{"formula": "amorphous SiO₂/HfO₂ with a mixed-oxide dipole layer (75% P, 25% Zr)", "xc": "r²SCAN", "remark": "a learned potential made the glass", "Vth change [V]": -0.471, "added stack thickness Δt [Å]": 3.62, "relative energy per cation (crystalline oxide = 0) [eV]": -0.534}
{"formula": "amorphous SiO₂/HfO₂ with a mixed-oxide dipole layer (75% Nb, 25% Al)", "xc": "r²SCAN", "remark": "a learned potential made the glass", "Vth change [V]": -0.023, "added stack thickness Δt [Å]": 3.06, "relative energy per cation (crystalline oxide = 0) [eV]": 0.061}
{"formula": "amorphous SiO₂/HfO₂ with a mixed-oxide dipole layer (50% Ba, 50% Dy)", "xc": "r²SCAN", "remark": "a learned potential made the glass", "Vth change [V]": -0.980, "added stack thickness Δt [Å]": 2.80, "relative energy per cation (crystalline oxide = 0) [eV]": -0.882}
{"formula": "amorphous SiO2/HfO2 with an oxide layer of 50% Ca and 50% Mo", "xc": "r²SCAN", "remark": "a learned potential made the glass", "Vth change [V]": -0.517, "added stack thickness Δt [Å]": 3.27, "relative energy per cation (crystalline oxide = 0) [eV]": -0.599}
{"formula": "amorphous SiO₂/HfO₂ with a mixed-oxide dipole layer (50% Bi, 50% Ta)", "xc": "r²SCAN", "remark": "a learned potential made the glass", "Vth change [V]": -0.437, "added stack thickness Δt [Å]": 3.24, "relative energy per cation (crystalline oxide = 0) [eV]": -0.188}
{"formula": "amorphous SiO2/HfO2 with an oxide layer of 75% W and 25% Ga", "xc": "r²SCAN", "remark": "a learned potential made the glass", "Vth change [V]": 0.032, "added stack thickness Δt [Å]": 3.81, "relative energy per cation (crystalline oxide = 0) [eV]": 0.154}
{"formula": "amorphous SiO₂/HfO₂ with a mixed-oxide dipole layer (50% Ag, 50% W)", "xc": "r²SCAN", "remark": "a learned potential made the glass", "Vth change [V]": -0.657, "added stack thickness Δt [Å]": 3.15, "relative energy per cation (crystalline oxide = 0) [eV]": -0.077}
{"formula": "amorphous SiO₂/HfO₂ with a mixed-oxide dipole layer (75% Bi, 25% Sn)", "xc": "r²SCAN", "remark": "a learned potential made the glass", "Vth change [V]": -0.549, "added stack thickness Δt [Å]": 3.04, "relative energy per cation (crystalline oxide = 0) [eV]": -0.102}
{"formula": "amorphous SiO2/HfO2 with an oxide layer of 75% W and 25% Mg", "xc": "r²SCAN", "remark": "a learned potential made the glass", "Vth change [V]": -0.289, "added stack thickness Δt [Å]": 3.64, "relative energy per cation (crystalline oxide = 0) [eV]": 0.095}
{"formula": "amorphous SiO₂/HfO₂ with a mixed-oxide dipole layer (75% Ba, 25% Te)", "xc": "r²SCAN", "remark": "a learned potential made the glass", "Vth change [V]": -1.06, "added stack thickness Δt [Å]": 3.23, "relative energy per cation (crystalline oxide = 0) [eV]": -1.33}
{"formula": "amorphous SiO₂/HfO₂ with a mixed-oxide dipole layer (50% Ga, 50% Ge)", "xc": "r²SCAN", "remark": "a learned potential made the glass", "Vth change [V]": 0.038, "added stack thickness Δt [Å]": 2.40, "relative energy per cation (crystalline oxide = 0) [eV]": 0.356}
{"formula": "amorphous SiO2/HfO2 with an oxide layer of 75% Ga and 25% Nb", "xc": "r²SCAN", "remark": "a learned potential made the glass", "Vth change [V]": 0.107, "added stack thickness Δt [Å]": 2.37, "relative energy per cation (crystalline oxide = 0) [eV]": 0.179}
{"formula": "amorphous SiO2/HfO2 with an oxide layer of 50% Rb and 50% Y", "xc": "r²SCAN", "remark": "a learned potential made the glass", "Vth change [V]": -1.33, "added stack thickness Δt [Å]": 2.72, "relative energy per cation (crystalline oxide = 0) [eV]": -0.952}
{"formula": "amorphous SiO2/HfO2 with an oxide layer of 75% Nb and 25% Ca", "xc": "r²SCAN", "remark": "a learned potential made the glass", "Vth change [V]": -0.289, "added stack thickness Δt [Å]": 3.05, "relative energy per cation (crystalline oxide = 0) [eV]": -0.286}
{"formula": "a-SiO₂/a-HfO₂ interface with TiO_x interlayer", "xc": "r²SCAN", "remark": "a learned potential made the glass", "Vth change [V]": -0.029, "added stack thickness Δt [Å]": 2.49, "relative energy per cation (crystalline oxide = 0) [eV]": 0.150}
{"formula": "amorphous SiO2/HfO2 with an oxide layer of 75% Ra and 25% Ce", "xc": "r²SCAN", "remark": "a learned potential made the glass", "Vth change [V]": -0.999, "added stack thickness Δt [Å]": 3.56, "relative energy per cation (crystalline oxide = 0) [eV]": -0.898}
{"formula": "amorphous SiO2/HfO2 with an oxide layer of 75% Sc and 25% Hg", "xc": "r²SCAN", "remark": "a learned potential made the glass", "Vth change [V]": -0.305, "added stack thickness Δt [Å]": 2.19, "relative energy per cation (crystalline oxide = 0) [eV]": 0.176}
{"formula": "amorphous SiO₂/HfO₂ with a mixed-oxide dipole layer (75% Ti, 25% Te)", "xc": "r²SCAN", "remark": "a learned potential made the glass", "Vth change [V]": -0.373, "added stack thickness Δt [Å]": 2.77, "relative energy per cation (crystalline oxide = 0) [eV]": 0.035}
{"formula": "amorphous SiO₂/HfO₂ with a mixed-oxide dipole layer (75% B, 25% Sr)", "xc": "r²SCAN", "remark": "a learned potential made the glass", "Vth change [V]": -0.600, "added stack thickness Δt [Å]": 2.27, "relative energy per cation (crystalline oxide = 0) [eV]": -0.328}
{"formula": "amorphous SiO2/HfO2 with an oxide layer of 50% Ac and 50% Be", "xc": "r²SCAN", "remark": "a learned potential made the glass", "Vth change [V]": -0.331, "added stack thickness Δt [Å]": 2.19, "relative energy per cation (crystalline oxide = 0) [eV]": -0.256}
{"formula": "amorphous SiO₂/HfO₂ with a mixed-oxide dipole layer (75% Ba, 25% Rb)", "xc": "r²SCAN", "remark": "a learned potential made the glass", "Vth change [V]": -1.42, "added stack thickness Δt [Å]": 3.08, "relative energy per cation (crystalline oxide = 0) [eV]": -1.54}
{"formula": "amorphous SiO2/HfO2 with an oxide layer of 50% Ac and 50% Nb", "xc": "r²SCAN", "remark": "a learned potential made the glass", "Vth change [V]": -0.389, "added stack thickness Δt [Å]": 3.37, "relative energy per cation (crystalline oxide = 0) [eV]": -0.521}
{"formula": "amorphous SiO₂/HfO₂ with a mixed-oxide dipole layer (50% Lu, 50% Mg)", "xc": "r²SCAN", "remark": "a learned potential made the glass", "Vth change [V]": -0.289, "added stack thickness Δt [Å]": 1.99, "relative energy per cation (crystalline oxide = 0) [eV]": 0.167}
{"formula": "amorphous SiO2/HfO2 with an oxide layer of Ga", "xc": "r²SCAN", "remark": "a learned potential made the glass", "Vth change [V]": 0.137, "added stack thickness Δt [Å]": 2.05, "relative energy per cation (crystalline oxide = 0) [eV]": 0.316}
{"formula": "amorphous SiO2/HfO2 with an oxide layer of Ag", "xc": "r²SCAN", "remark": "a learned potential made the glass", "Vth change [V]": -0.943, "added stack thickness Δt [Å]": 1.91, "relative energy per cation (crystalline oxide = 0) [eV]": -0.014}
{"formula": "amorphous SiO2/HfO2 with an oxide layer of Li", "xc": "r²SCAN", "remark": "a learned potential made the glass", "Vth change [V]": -0.852, "added stack thickness Δt [Å]": 0.933, "relative energy per cation (crystalline oxide = 0) [eV]": -0.666}
{"formula": "amorphous SiO₂/HfO₂ with a mixed-oxide dipole layer (50% Ba, 50% Ge)", "xc": "r²SCAN", "remark": "a learned potential made the glass", "Vth change [V]": -0.837, "added stack thickness Δt [Å]": 2.87, "relative energy per cation (crystalline oxide = 0) [eV]": -0.887}
{"formula": "amorphous SiO₂/HfO₂ with a mixed-oxide dipole layer (75% Zr, 25% Te)", "xc": "r²SCAN", "remark": "a learned potential made the glass", "Vth change [V]": -0.369, "added stack thickness Δt [Å]": 2.91, "relative energy per cation (crystalline oxide = 0) [eV]": 0.220}
{"formula": "amorphous SiO₂/HfO₂ with a mixed-oxide dipole layer (50% Mo, 50% Zr)", "xc": "r²SCAN", "remark": "a learned potential made the glass", "Vth change [V]": -0.153, "added stack thickness Δt [Å]": 3.55, "relative energy per cation (crystalline oxide = 0) [eV]": 0.061}
{"formula": "amorphous SiO₂/HfO₂ with a mixed-oxide dipole layer (50% Ac, 50% Pm)", "xc": "r²SCAN", "remark": "a learned potential made the glass", "Vth change [V]": -0.607, "added stack thickness Δt [Å]": 3.01, "relative energy per cation (crystalline oxide = 0) [eV]": -0.436}
{"formula": "amorphous SiO₂/HfO₂ with a mixed-oxide dipole layer (75% Pm, 25% W)", "xc": "r²SCAN", "remark": "a learned potential made the glass", "Vth change [V]": -0.418, "added stack thickness Δt [Å]": 3.04, "relative energy per cation (crystalline oxide = 0) [eV]": -0.319}
{"formula": "amorphous SiO2/HfO2 with an oxide layer of 75% Nb and 25% Zr", "xc": "r²SCAN", "remark": "a learned potential made the glass", "Vth change [V]": -0.156, "added stack thickness Δt [Å]": 3.19, "relative energy per cation (crystalline oxide = 0) [eV]": 0.098}